Task: estimate the HSE06 hybrid DFT result for Nb3SbS6 (No. 8).
Answer: calculated bandgap energy 0.56 eV

Q: What does r2SCAN+rVV10 give for Li2SnGeS4 (I-42m)?
A: The calculated bandgap energy is 2.00 eV.